{"compound": "amorphous In-Ga oxide (In:Ga = 2:1)", "system": "In atom (bonded to 5 O; 3.54 Å from the defect) at interstitial H (charge +1; as a hydroxyl; nearest metals In at 2.5 Å, In at 2.5 Å, In at 2.8 Å, In at 3.0 Å and In at 3.1 Å)", "method": "r2SCAN", "remark": "not checked against measurements; a learned potential made the glass; without the cell's charged background, about 0.2 eV higher per unit of positive charge; with the core hole its sign may differ", "initial-state indium 1s core-electron binding energy minus its mean value in the film without defects [eV]": 0.20, "initial-state indium 1s core-electron binding energy minus that of the same atom without the defect [eV]": 0.16}
{"compound": "amorphous InGaZnO_x (In/Ga/Zn molar ratio 10/1/1)", "system": "In atom (bonded to 5 O; 3.94 Å from the defect) at an O vacancy (charge 0; the missing O was bonded to 4 In; nearest metals In at 1.8 Å, In at 2.0 Å, In at 2.4 Å, In at 2.7 Å and In at 3.9 Å)", "method": "r2SCAN", "remark": "not checked against measurements; a learned potential made the glass; with the core hole its sign may differ", "initial-state indium 1s core-electron binding energy minus its mean value in the film without defects [eV]": 0.36, "initial-state indium 1s core-electron binding energy minus that of the same atom without the defect [eV]": 0.17}